| Crystal | Symmetry | System | Functional | Ionisation energy [eV] | measured |
|---|---|---|---|---|---|
| monoclinic SnSSe | P2₁/m, no. 11 | two-dimensional crystal, layer count 2 | PBE+D3(BJ) | 6.03 | - |
| orthorhombic silicon dioxide (SiO₂) | C222₁, no. 20 | (1 1 0) face, film 4.3 angstroms in thickness | PBE0@PBE | 10.13 | SiO2 (amorphous): ionisation energy 9.4 eV |
| orthorhombic GaAlN₂ | Pmn2₁, no. 31 | (1 0 0) face, film 4.7 angstroms in thickness | HSE06@PBE | 6.34 | - |
| Ag2BrI | R3m | (11-20) surface, 8.9 Å film | GGA-PBE | 5.86 | - |